DFT results

| compound | symmetry | system | method | remark | calculated bandgap [eV] | measured |
|---|---|---|---|---|---|---|
| cadmium silicon phosphide (CdSiP₂) | #122 | - | hybrid DFT (HSE06) | - | 1.98 | band gap 2.21 eV (chalcopyrite, 300 K, pseudodirect, undoped) |
| PtSi₃₉ | #82 | start: HSE06 | GW (G0W0 from HSE06) | - | 0.62 | - |
| scheelite erbium orthovanadate | - | - | hybrid DFT (HSE06) | 4f levels left out | 4.27 | - |
| Ba3Y2O5Se | Pmm2 | - | hybrid DFT (HSE06) | - | 3.74 | - |
| CsBaGaTe₃ | #63 | - | hybrid DFT (HSE06) | - | 1.28 | - |
| Sn₂WO₅ | #12 | - | hybrid DFT (HSE06) | - | 2.94 | - |
| M'-lutetium tantalate | - | - | hybrid DFT (HSE06) | - | 5.79 | - |
| CuCd₇Rh₁₅TiO₃₂ | #160 | - | hybrid DFT (HSE06) | - | 1.94 | - |